{"compound": "Ba3Ir2O9", "space_group": "R-3m", "method": "r2SCAN+rVV10", "volumetric mass density [g/cm3]": 8.11, "cohesive energy Ec [eV per atom]": 5.36}
{"compound": "N2H3I3", "space_group": "P21/m", "method": "r2SCAN+D4", "atomic volume [Å³/atom]": 20.7}